{"compound": "C2H2N2S2", "space_group": "Pbca", "system": "external pressure of 3 GPa", "method": "r2SCAN+D3(BJ)", "density [g/cm³]": 2.051, "mean distance to the nearest neighbour [Å]": 1.283, "shortest distance from H to its first shell of neighbours [Å]": 1.044, "longest distance from H to its first shell of neighbours [Å]": 1.080, "change in volume [%]": -14.84}
{"compound": "CrMn2Co", "space_group": "Fm-3m", "system": "+2.4% biaxial strain in the (110) plane", "method": "DFT (PBEsol)", "remark": "doubtful", "density [g/cm³]": 7.954, "mean distance to the nearest neighbour [Å]": 2.431, "shortest distance from Mn to its first shell of neighbours [Å]": 2.429, "longest distance from Mn to its first shell of neighbours [Å]": 2.502, "strain normal to the (110) plane [%]": -1.558}
{"compound": "NiCo5Ir", "space_group": "Cmcm", "method": "DFT (PBEsol)", "density [g/cm³]": 11.81, "mean distance to the nearest neighbour [Å]": 2.450, "lattice constant a [Å]": 3.531, "lattice constant b [Å]": 24.49, "lattice constant c [Å]": 3.548}
{"compound": "CuMoO4", "space_group": "C2/c", "method": "rVV10", "density [g/cm³]": 5.097, "mean distance to the nearest neighbour [Å]": 1.848, "lattice constant a [Å]": 6.561, "lattice constant b [Å]": 12.67, "lattice constant c [Å]": 4.770, "β of the conventional cell [°]": 132.7}
{"compound": "C10H14FeN4O12", "space_group": "P-1", "system": "at 8 GPa", "method": "r2SCAN+rVV10", "density [g/cm³]": 2.469, "mean distance to the nearest neighbour [Å]": 1.140, "change in volume [%]": -16.71}
{"compound": "B2GaAl2N5", "space_group": "I-4m2", "method": "DFT (r2SCAN)", "density [g/cm³]": 4.128, "mean distance to the nearest neighbour [Å]": 1.758, "lattice constant a [Å]": 2.868, "lattice constant c [Å]": 21.06, "mean distance from the B site to its 4 nearest neighbours [Å]": 1.670}
{"compound": "Zr3As4", "space_group": "I-43d", "method": "DFT (PBEsol)", "density [g/cm³]": 7.237, "mean distance to the nearest neighbour [Å]": 2.766, "lattice constant a [Å]": 8.073, "mean distance from the Zr site to its 8 nearest neighbours [Å]": 2.795}
{"compound": "BiSn2Ni3", "space_group": "Cmcm", "method": "DFT (r2SCAN)", "density [g/cm³]": 9.742, "mean distance to the nearest neighbour [Å]": 2.572, "lattice constant a [Å]": 12.04, "lattice constant b [Å]": 6.934, "lattice constant c [Å]": 5.082, "mean distance from the Bi site to its 6 nearest neighbours [Å]": 2.663}